First-principles data

Compound  Symmetry  Theory  Remark  Enthalpy of formation [eV/atom]
monoclinic Sn2ZrS2Se4  C2/m  BEEF-vdW  doubtful: it includes the strain energy of another functional's geometry  -0.6
CaLaAuGa  F-43m  vdW-DF-C09  -  -0.7
hexagonal tungsten nickel gallium carbide W4NiGaC2  P-6m2  vdW-DF-cx  doubtful: it includes the strain energy of another functional's geometry  0.1
orthorhombic TaWAu8 intermetallic  Cmmm  r2SCAN+SOC  -  0.0
tetragonal calcium scandium tantalum oxide Ca2ScTaO6  P4/mmm  DFT-r2SCAN  -  -3.4
trigonal barium arsenide (Ba3As2)  P-3m1  PET-MAD-S 1.6 (machine-learned potential)  -  -1.4
KIrS2  P-3m1  DFT-HSE06  doubtful: it includes the strain energy of another functional's geometry  -0.9
monoclinic indium gallium antimonide InGaSb2  P2/m  DFT-r2SCAN  -  0.1